According to HSE06 on r2SCAN geometries, a Zn atom (bonded to 4 O; 3.14 Å from the defect) at an O vacancy holding one H (charge -1; as H on metal; the missing O was bonded to 2 In and 2 Zn; nearest metals In at 1.7 Å, Zn at 1.8 Å, In at 2.1 Å, Zn at 2.3 Å and Ga at 3.4 Å) in low-density a-InGaZnO₄ model with ρ = 5.24 g·cm⁻³ (remark: such values missed their lab check; a learned potential made the glass; it may ionize in a larger cell; metals trap two of the electrons, and in HSE06 such forms are almost never as stable as charge +1) has a quadrupole coupling C_Q of ⁶⁷Zn of -24.9 MHz.
At the r2SCAN level, a Zn atom (bonded to 4 O; 3.17 Å from the defect) at an O vacancy (charge +2; the missing O was bonded to 2 In, 1 Ga and 1 Zn; nearest metals Zn at 2.0 Å, Ga at 2.4 Å, In at 2.4 Å, In at 2.4 Å and Zn at 3.2 Å) in amorphous In-Ga-Zn oxide (In:Ga:Zn = 2:1:2) (remark: such values missed their lab check; a learned potential made the glass; includes a lasting rearrangement of the glass) shows a quadrupole coupling C_Q of ⁶⁷Zn of 28.2 MHz and a field-gradient asymmetry η of 0.33.
According to LAK on r2SCAN geometries, a Zn atom (bonded to 4 O; 3.82 Å from the defect) at an O vacancy holding two H (charge 0; as two H on metals; the missing O was bonded to 2 In and 1 Ga; nearest metals In at 1.8 Å, Ga at 1.8 Å, In at 2.3 Å, Ga at 3.1 Å and Ga at 3.2 Å) in amorphous In-Ga-Zn oxide (In:Ga:Zn = 1:3:2) (remark: such values missed their lab check; a learned potential made the glass) has a quadrupole coupling C_Q of ⁶⁷Zn of 22.3 MHz.
At the HSE06 on r2SCAN geometries level, a Zn atom (bonded to 4 O; 3.21 Å from the defect) at an O vacancy (charge +2; the missing O was bonded to 4 Zn; nearest metals Zn at 2.4 Å, Zn at 2.5 Å, Zn at 2.5 Å, Zn at 2.6 Å and Zn at 2.8 Å) in amorphous indium-zinc oxide (1:3 In:Zn) (remark: such values missed their lab check; a learned potential made the glass; the sign means little, as η is near 1) shows a quadrupole coupling C_Q of ⁶⁷Zn of -13.0 MHz.